First-principles data

At the r²SCAN level, the Er1 F1 O1(100) surface (P2<sub>1</sub>/c, #14) shows a surface energy of 0.90 J/m².